First-principles data

Pd2AuBr6 [C2/m] was studied in r²SCAN+rVV10, where its energy offset ΔE to the next same-spin valence band equals 0.54 eV.
SnGeVO6 [P42nm] was studied in r²SCAN+U, where its electron eff. mass (ab plane) equals 2.9 mₑ and its electron effective mass along [001] equals 24 mₑ.